Calculated properties

- calcium phosphide (CaP) (P$\bar{6}$m2): r2SCAN gap slope with pressure 4.2 meV/GPa, calculated gap slope with log volume -0.22 eV, calculated least direct gap slope with log volume -2.24 eV, hydrostatic bulk modulus 52.8 GPa
- intermetallic Zr$_{4}$TiZn (P4/mmm): r2SCAN shear modulus 36.0 GPa, Young's modulus 96.0 GPa, Poisson ratio 0.33, density 6.32 g/cm³, hydrostatic bulk modulus 96.7 GPa, universal anisotropy index 0.90
- Th$_{4}$CSe$_{3}$ (Cmmm): r2SCAN formation energy -1.45 eV per atom
- Ag3MnCr8S16 (R3m): r2SCAN shear modulus 24.5 GPa, Young's modulus 67.3 GPa, Poisson ratio 0.37, density 4.17 g/cm³, hydrostatic bulk modulus 87.5 GPa, universal anisotropy index 0.30
- potassium sodium tungsten fluoride (KNaWF$_{6}$) (P$\bar{3}$1c): r2SCAN+U quadrupole coupling size (Na) 0.971 MHz, highest NQR line (Na) 0.486 MHz, field gradient Vzz (W) 39.7 ×10²¹ V/m², field gradient's asymmetry (W) 0.00, field gradient Vzz (F) 7.95 ×10²¹ V/m², field gradient's asymmetry (F) 0.43
- LaS$_{2}$H (P2$_{1}$/m): HSE06 calculated least direct gap 3.42 eV, calculated band gap with spin-orbit coupling 3.40 eV
- intermetallic MgHfNi$_{2}$Bi$_{2}$ (I$\bar{4}$2d): HSE06 calculated least direct gap 0.28 eV, calculated band gap with spin-orbit coupling 0.24 eV, calculated least direct gap with spin-orbit coupling 0.29 eV
- intermetallic Mo$_{5}$Fe (Cmmm): r2SCAN resistivity times mean free path along worst axis 24.0 ×10⁻¹⁶ Ω m²
- calcium palladium nitride (CaPdN) (P4$_{2}$/mmc): r2SCAN calculated band gap 0.00 eV
- Y$_{3}$SeS$_{2}$ (P$\bar{3}$m1): r2SCAN reflectance (450 nm) 35 %, reflectance (550 nm) 70 %, reflectance (633 nm) 81 %, reflectance (650 nm) 82 %
- HfZr2C3 (P-3m1): HSE06 calculated band gap 0.00 eV
- NaAgCrCl6 (C2): r2SCAN+U electron density of states mass 16 m_e, effective density of conduction states at 300 K 1.5e+21 per cm³, distance to the next conduction band of its spin 0.00 eV, hole mass 22 m_e, hole density of states mass 11 m_e, effective density of valence states at 300 K 8.8e+20 per cm³